First-principles data

We ran r²SCAN on Rh1 Ti5 (C2/m, #12) and found that its d$_{avg}$ (Ti site to first-shell neighbours) is 2.938 Å. We ran r²SCAN on As3 P1 Rh4 Ti4 (Pm, #6) and found that its d$_{avg}$ (Ti site to first-shell neighbours) is 2.876 Å. We ran PBEsol on C4 Hf3 O2 S2 Ti5 (Pm, #6) and found that its d$_{avg}$ (Ti site to first-shell neighbours) is 2.194 Å.